Computed values

Crystal & Space group & Case & Method & Heat of formation [eV per atom] & lab value \\
\hline
In4GaP5 & I-4 & - & r2SCAN & -0.40 & - \\
NaMnCrF6 & P-42_1m & - & r2SCAN+U & -2.99 & - \\
BaY2NiO5 & Immm & - & r2SCAN & -3.06 & - \\
BaSi2O2N2 & Pbcn & - & r2SCAN+rVV10 & -2.35 & - \\
rock-salt TlBr & Fm-3m & - & vdW-DF-cx & -0.80 & TlBr (Pm-3m): formation enthalpy = -172.7 kJ/mol (298 K) \\
Cu2NiO4 & Pmma & - & r2SCAN & -0.76 & - \\
HfNi4B4 & P42/nmc & no spin & r2SCAN & -0.43 & - \\
BaAc2Si2O8 & R-3 & - & r2SCAN & -3.45 & - \\